DFT results

bismuth nickelate (BiNiO3) (No. 2)
functional: r2SCAN+U
enthalpy of formation: -1.19 eV atom⁻¹

LiFeSe2 (R3m)
functional: r2SCAN+rVV10
crystallographic density Dx: 4.04 g/cc
crystal binding energy relative to isolated atoms: 3.64 eV atom⁻¹

thallium tungsten chloride Tl2WCl6 (No. 139)
functional: r2SCAN
enthalpy of formation: -1.17 eV atom⁻¹

magnesium nickel oxide MgNiO2 (No. 12)
functional: r2SCAN
V/N: 9.1 Å³/atom

cobalt phosphide Co9P (No. 63)
functional: r2SCAN
crystallographic density Dx: 8.65 g/cc
crystal binding energy relative to isolated atoms: 4.64 eV atom⁻¹
DOS at EF: 0.739 per eV per atom

intermetallic Li2AgBi (No. 216)
functional: r2SCAN
crystallographic density Dx: 7.01 g/cc
energy relative to competing phases: 31 meV per atom
crystal binding energy relative to isolated atoms: 2.47 eV atom⁻¹
DOS at EF: 0.01 per eV per atom

CaTh2Br6 (C2/m)
functional: r2SCAN+rVV10
net spin moment: 0.00 μ_B/atom

alpha-LiNH2 (I-4)
functional: r2SCAN
ion-clamped dielectric constant (r²SCAN): 2.58